second intermediate in the aqueous oxidation of the Si-Si bond of SiH2(OH)-Si(SiH3)2GeH3 (a cluster model of SiGe) by H2O2, 3 further explicit waters, etchant at 1 mol/L, multistep oxidation; at this point: adduct by B3LYP-D4/C-PCM -> length of the Si–Si bond to the leaving group 2.359 Å